{"compound": "ZnSnSiO5", "space_group": "Amm2, No. 38", "system": "neutral zinc vacancy defect (VZn) (2-fold site), 48-atom cell", "method": "PBEsol", "remark": "doubtful", "net spin magnetisation per cell [μ_B]": 2, "max. atomic spin moment ms [μ_B]": 0.257}
{"compound": "calcite-type aluminium orthoborate", "system": "aluminum-site nickel (NiAl), 1 in 8", "method": "mBJ", "net spin magnetisation per cell [μ_B]": 1, "max. atomic spin moment ms [μ_B]": 1.273}
{"compound": "VTe2H", "space_group": "R3m, No. 160", "system": "neutral hydrogen vacancy defect (Va_H), 28-atom cell", "method": "r2SCAN+D3(BJ)", "net spin magnetisation per cell [μ_B]": 1, "max. atomic spin moment ms [μ_B]": 0.387}
{"compound": "MgFeC2O6", "space_group": "R-3, No. 148", "system": "iron-site cadmium (CdFe), 1 in 4", "method": "HSE06", "net spin magnetisation per cell [μ_B]": 12, "max. atomic spin moment ms [μ_B]": 3.655}
{"compound": "Lu2MnSe4", "space_group": "I41/amd, No. 141", "system": "lutetium-site hafnium (HfLu), 1 in 8", "method": "optPBE-vdW", "remark": "doubtful: the moment doesn't fit the electron count, so bands are partly filled on this k-mesh", "net spin magnetisation per cell [μ_B]": 19.22, "max. atomic spin moment ms [μ_B]": 4.160}
{"compound": "Be2SnSiP4", "space_group": "I-4, No. 82", "system": "beryllium-site gold (AuBe) (site 1 of 2), 1 in 10", "method": "r2SCAN", "remark": "doubtful: the moment doesn't fit the electron count, so bands are partly filled on this k-mesh", "net spin magnetisation per cell [μ_B]": 0.852, "max. atomic spin moment ms [μ_B]": 0.110}
{"compound": "HgZn2SSe2", "space_group": "Cm, No. 8", "system": "selenium-site antimony (SbSe) (next to 2 Hg and 2 Zn), 1 in 12", "method": "PBEsol", "remark": "doubtful", "net spin magnetisation per cell [μ_B]": 0.327, "max. atomic spin moment ms [μ_B]": 0.057}
{"compound": "monoclinic zinc tungsten oxide", "system": "zinc-site silicon (SiZn), 1 in 4", "method": "r2SCAN", "net spin magnetisation per cell [μ_B]": 2, "max. atomic spin moment ms [μ_B]": 0.420}
{"compound": "CaCu3O4", "space_group": "Cmmm, No. 65", "system": "calcium-site scandium (ScCa), 1 in 4", "method": "PBEsol", "remark": "doubtful", "net spin magnetisation per cell [μ_B]": 0.842}
{"compound": "InAl5Sb6", "space_group": "Pm", "system": "Ge substituting for Al (site 3 of 5), 1 in 10", "method": "PBEsol", "remark": "doubtful", "net spin magnetisation per cell [μ_B]": 0.231, "max. atomic spin moment ms [μ_B]": 0.033}
{"compound": "Mg2CdZn2O5", "space_group": "Imm2, No. 44", "system": "zinc-site manganese (MnZn) (site 1 of 2), 1 in 10", "method": "PBEsol", "net spin magnetisation per cell [μ_B]": 4.905, "max. atomic spin moment ms [μ_B]": 3.860}
{"compound": "double perovskite MgLa2TiO6", "system": "oxygen-site carbon (CO) (site 3 of 3), 1 in 24", "method": "r2SCAN", "net spin magnetisation per cell [μ_B]": 2, "max. atomic spin moment ms [μ_B]": 1.088}